HISS run on a-Ga-Sn-O (Ga:Sn = 1:1) containing an H_i defect (remark: a learned potential made the glass; not checked against measurements; leaves out levels buried in the valence band; some of its traps are shallow in r2SCAN, and may ionise in a larger cell) finished: spread (standard deviation) across sites of the occupied Kohn–Sham defect state for a hydroxyl next to two trapped electrons, charge state -1 = 0.53 eV